compound  system  method  remark  shortest bond length W-W [Å]  longest bond length W-W [Å]  bond length W-In (to the adsorbate) [Å]
clean W(110)  surface W atom (bonded to 10 W, and to In of the adsorbate; level with the adsorbate-free surface's top heavy atom; one of 4 alike) beside reacted InMe3 (split into CH3In (on W) and 2 × CH3 (on W)), coverage 0.88 per nm²  r2SCAN+rVV10  other products may be lower  2.66  3.25  2.82